Simulation summary

r2SCAN+rVV10 gives the band of the Al-O stretch of O bonded to Al, Ga and In (mixed with the In-O stretch of O bonded to Al, Ga and In; one mode per cell) at the reacting site before the step O-AlMe(OiPr)* + H2O → O-Al(OH)(OiPr)* + CH4 (earlier: AlMe2(OiPr) monomer binds at O-H and loses Me as CH4) on amorphous InGaZnO4 with 6.9 OH per nm² (1.2 nm² cell) (remark: not checked against measurements; one small patch, and a learned potential made the glass) an infrared intensity (per cell, field normal to the surface) of 18 km/mol.